DFT results

InGa4AlP4Sb2 [Cm] | AM05 (remark: doubtful: it includes the strain energy of another functional's geometry) | formation energy: -0.22 eV per atom
RbNaCuSb [P21/m] | HSE | formation energy: -0.39 eV per atom
AcHO2 [P21] | GGA-PBEsol | formation energy: -2.61 eV per atom
Ag2HfCl6 [P-31m], 2D sheet, layer count 1 | r2SCAN+rVV10 | formation energy: -1.45 eV per atom
Sc2Hf2Pd9Pt3 [I4/mmm] | MACE-MPA-0 (machine-learned potential) | formation energy: -0.95 eV per atom
Ba8Sb3AsH4 [I4mm] | PET-MAD-S 1.6 (machine-learned potential) | formation energy: -1.11 eV per atom
WMoC [P-3m1] | r2SCAN+SOC | formation energy: -0.03 eV per atom
Fe3CoPtNi5 [Pm] | r²SCAN (remark: doubtful: it includes the strain energy of another functional's geometry) | formation energy: -0.09 eV per atom